DFT results

a shorted capacitor of tetragonal (P4mm) PbZr0.5Ti0.5O3 (001) between NbO2-ended SrNbO3(001) electrodes, 17 cation planes thick, ending in PbO, ordered alloy, cubic perovskite SrNbO3 strained to fit the film, abrupt single-domain model | TASK on r2SCAN+rVV10 geometries (remark: not checked against measurements; sensitive to spin; carriers spilled into the film in r2SCAN+rVV10, so barriers and fields reflect a pinned band edge, not the interface) | out-of-plane electric field in the film (negative when opposite to the polarization): -1.8 MV/cm
a shorted capacitor of tetragonal (P4mm) PbTiO3 (001) between Cr(001) electrodes, 17 cation planes thick, ending in PbO, bcc Cr strained to fit the film, abrupt single-domain model | r2SCAN+rVV10 (remark: not checked against measurements; carriers spilled into the film in r2SCAN+rVV10, so barriers and fields reflect a pinned band edge, not the interface) | out-of-plane electric field in the film (negative when opposite to the polarization): 0.5 MV/cm
WN/o-Hf0.5Zr0.5O2/WN stack in short circuit ((001)-oriented Pca2_1 film, W-terminated (0001) electrodes), 8 cation planes thick, ordered alloy, NiAs-type WN strained to fit the film, abrupt single-domain model, polarization counted from cubic fluorite | TASK on r2SCAN+rVV10 geometries (remark: not checked against measurements; the electrode is strained by up to 7.2%) | out-of-plane electric field in the film (negative when opposite to the polarization): -0.3 MV/cm
Pca2_1 Hf0.5Zr0.5O2(001) ferroelectric capacitor with Si-terminated CoSi2(001) electrodes under short-circuit boundary conditions, 8 cation planes thick, ordered alloy, fluorite-type CoSi2 strained to fit the film, abrupt single-domain model, polarization counted from cubic fluorite, with 1 O removed for each outermost cation at its top interface, polarized away from the top interface | PBEsol on r2SCAN+rVV10 geometries (remark: not checked against measurements; the electrode is strained by up to 5.1%) | out-of-plane electric field in the film (negative when opposite to the polarization): 0.1 MV/cm
orthorhombic (Pca2_1) Hf0.5Zr0.5O2(001) ferroelectric capacitor with Mo(110) electrodes at zero bias, 8 cation planes thick, ordered alloy, bcc Mo strained to fit the film, abrupt single-domain model, polarization counted from cubic fluorite, with La in place of all the outermost cations and 1/2 O removed for each outermost cation at its top interface, polarized away from the top interface | r2SCAN+rVV10 (remark: not checked against measurements) | out-of-plane electric field in the film (negative when opposite to the polarization): -4.5 MV/cm
orthorhombic (Pca2_1) Hf0.5Zr0.5O2(001) ferroelectric capacitor with V(110) electrodes at zero bias, 8 cation planes thick, ordered alloy, bcc V strained to fit the film, abrupt single-domain model, polarization counted from cubic fluorite | LDA on r2SCAN+rVV10 geometries (remark: not checked against measurements) | out-of-plane electric field in the film (negative when opposite to the polarization): -2.3 MV/cm
FE PbTiO3 (tetragonal, P4mm, (001) orientation) between the Rh-terminated faces of two RhAl(001) electrodes shorted together, 16 cation planes thick, ending in TiO2 below and PbO above, CsCl-type RhAl strained to fit the film, abrupt single-domain model, polarized away from the top interface | RPBE on r2SCAN+rVV10 geometries (remark: not checked against measurements; the electrode is strained by up to 7.8%; carriers spilled into the film in r2SCAN+rVV10, so barriers and fields reflect a pinned band edge, not the interface) | out-of-plane electric field in the film (negative when opposite to the polarization): -3.5 MV/cm
capacitor at V = 0 (film: wurtzite GaN (0001), both electrodes: TaC (111) with Ta termination), 8 cation planes thick, rock-salt TaC strained to fit the film, single domain | PBEsol on r2SCAN+rVV10 geometries (remark: not checked against measurements; an interface reacted; a band edge is near the Fermi level in r2SCAN+rVV10, so carriers may spill into the film) | out-of-plane electric field in the film (negative when opposite to the polarization): -2.1 MV/cm